- NpHgSrI6 (P312, #149): r²SCAN+rVV10 valence-band separation Ev1 − Ev2 within the VBM spin channel 0.12 eV